Computed values

amorphous SiO2 with 4.1 OH per nm², reaction O-H* + Ru(dmpd)2 → O-Ru(dmpd)* + Hdmpd (Ru(dmpd)2 = bis(2,4-dimethylpentadienyl)ruthenium), 1.45 nm² cell, gas at 10 Pa by transition-state theory on rev-vdW-DF2//r²SCAN+rVV10 (remark: this method missed its lab check on sticking probabilities; a higher saddle may lie on the way; a lower path may exist; one patch of a glass that a learned potential made; the saddle may be that of another motion; the slab has a lower form) → Arrhenius activation energy of the reaction from the adsorbed state (250 °C) 1.31 eV, log10 of the rate constant of the reaction from the adsorbed state in s⁻¹ (250 °C) -0.1, log10 of the reverse rate constant in s⁻¹ (250 °C) 5.2, log10 of the reaction probability per collision (250 °C) -8.4
IrO2Br⁺ formation from gas-phase IrO2Br2 (e⁻ + IrO2Br2 → IrO2Br⁺ + Br + 2e⁻) by r²SCAN-D4//ωB97X-D3(BJ) (remark: not checked against measurements) → thermochemical threshold energy at 0 K 11.12 eV
decomposition of chemisorbed or physisorbed TiHF to surface-bound TiF and H on N/Ti-terminated TiN(100) by optB88-vdW//rev-vdW-DF2 (remark: the same calculation in rev-vdW-DF2 missed its lab check) → activation barrier from the adsorbed reactant 1.68 eV
Nb7As4 (C2/m), r2SCAN structure, axes b < c < a by r²SCAN+SOC → product ρλ of resistivity and mean free path (constant mean free path, from the conductivity's mean over directions) 23.0 ×10⁻¹⁶ Ω m²
α-Al2O3 (R-3c), F on O's site next to F on O's site, charge -2 by r2SCAN (remark: such values missed their lab check, which had only other elements) → initial-state Al 2p binding-energy shift from the perfect crystal (one atom 1.7 Å from the defect's centre) -1.86 eV, initial-state Al 2p binding-energy shift from the perfect crystal (one atom 1.8 Å from the defect's centre) -0.84 eV, initial-state Al 2p binding-energy shift from the perfect crystal (one atom 1.9 Å from the defect's centre) -0.12 eV, initial-state Al 2p binding-energy shift from the perfect crystal (one atom 2.3 Å from the defect's centre) -1.39 eV, initial-state Al 2p binding-energy shift from the perfect crystal (one atom 2.6 Å from the defect's centre) -0.25 eV, initial-state Al 2p binding-energy shift from the perfect crystal (one atom 3.2 Å from the defect's centre) -0.59 eV
Y-doped ZnO (P63mc, 6.25% of Zn sites substituted, 2.6×10²¹ cm⁻³), without spin-orbit coupling, periodic arrangement of neutral dopant atoms, undoped bulk r2SCAN cell dimensions by TASK on r²SCAN geometries (remark: not checked against measurements) → Fermi level above the conduction band edge 1.684 eV
a-InGaZnO4 obtained at a quenching rate of 270 K ps⁻¹, O atom (bonded to 1 In, 1 Ga and 2 Zn at 1.91 to 2.23 Å), undefected host, quenched structure no. 4 by LAK on r²SCAN geometries (remark: such values missed their lab check; a learned potential made the glass) → quadrupole coupling C_Q of ¹⁷O -1.72 MHz
gas-phase reaction Rh(EtCp)(cod) → Rh(CH3)(cod) + cyclo[C(CH2)CHCHCHCH], cod: 1,5-cyclooctadiene by rev-vdW-DF2//PBE0-D3(BJ) (remark: the same calculation in ωB97M-V missed its lab check on main-group barriers; the saddle lies below the separated products; a bond opens before this saddle, over an unknown barrier) → activation enthalpy at 298 K (one step) 249.6 kJ/mol
amorphous ternary oxide containing gallium and zinc in a mole ratio of 2 to 1, O atom (bonded to 2 Ga and 1 Zn; 3.68 Å from the defect) at an O vacancy holding one H (charge +1; as H on metal; the missing O was bonded to 2 Ga and 1 Zn; nearest metals Ga at 1.8 Å, Zn at 2.0 Å, Ga at 2.5 Å, Zn at 3.1 Å and Ga at 3.3 Å) by r2SCAN (remark: not checked against measurements; a learned potential made the glass; without the cell's charged background, about 0.2 eV higher per unit of positive charge; with the core hole its sign may differ) → initial-state O 1s binding-energy shift (relative to its element's mean in the defect-free film) 0.19 eV, initial-state O 1s binding-energy shift (relative to the same atom without the defect) -0.11 eV
H_i in a-In-Ga-Zn-O (In:Ga:Zn = 1:1:2), N = 162 atoms, sample 6 by r2SCAN (remark: a learned potential made the glass; the activation energy is too high, to judge by measurements) → long-range migration barrier from the deepest site (charge +1) 1.33 eV
an isolated pair of neutral Se and Y atoms, lowest electronic state found, positive if the Y end is positive by scalar-relativistic r²SCAN → dipole moment (0.3 Å apart) -1.76 D, dipole moment (0.35 Å apart) -2.51 D, dipole moment (0.4 Å apart) 1.21 D, dipole moment (0.45 Å apart) 0.93 D, dipole moment (0.5 Å apart) 0.33 D, dipole moment (0.6 Å apart) 2.27 D
the reaction WCp2* + H* → W(Cp)* + CpH* on W(110) by optB88-vdW//rev-vdW-DF2 (remark: the same calculation in rev-vdW-DF2 missed its lab check; the saddle is only one stage's, and another may be higher; DFT didn't follow the whole path) → activation barrier from the separately adsorbed reactants 1.76 eV